Simulation summary

formula, space group, method, ΔEf [eV per atom]
AlSc4N5, "I4/m, tetragonal", r2SCAN meta-GGA, -1.98
C4H9P7, P21/m, rVV10, 0.15